Computed values

Si<sub>3</sub>N<sub>4</sub>(10-10) (β), bare then modified, 2 N ⟶ 3 O at 6.0 nm⁻², recoil ejection of SiO from the surface, SiO with its shared ligands kicked outward normal to the surface, its Si bonded to 3 surface O atoms and its O atoms making 1 bonds to surface Si, Si 2.42 Å under the uppermost atom, 1.32 nm², 0 K, one run at 29.02 eV recoil; r2SCAN molecular dynamics; normal component of the SiO kinetic energy after 4.86 fs 25.61 eV; normal component of the SiO kinetic energy after 9.9 fs 21.43 eV; normal component of the SiO kinetic energy after 14.97 fs 17.45 eV; normal component of the SiO kinetic energy after 21.01 fs 13.57 eV; normal component of the SiO kinetic energy after 28.79 fs 9.29 eV; normal component of the SiO kinetic energy after 37.04 fs 5.95 eV